DFT results

| Compound | Symmetry | System | Functional | Remark | Result |
|---|---|---|---|---|---|
| trigonal calcium tin sulfide (CaSn₂S₃) | No. 164 | pressure: 1.5 GPa | r2SCANh+SOC | - | calculated smallest direct gap 0.922 eV; median energy of the optical transitions 4.011 eV |
| trigonal AsAl₃N₂P₂ | No. 156 | constrained to the InAl₃N₂P₂ lattice | DFT (r2SCAN) | doubtful: the gap is so narrow that the bands may be crossed or inverted | calculated smallest direct gap 0.625 eV |
| orthorhombic C₄H₅NO₃ | No. 19 | pressure: 2 GPa | HSE06+D3 | - | calculated smallest direct gap 5.753 eV |
| trigonal Cd₂Be₄Se₃Te₃ | No. 156 | (0001) biaxial strain, ε = +0.8% | CAM-B3LYP | - | calculated smallest direct gap 4.004 eV |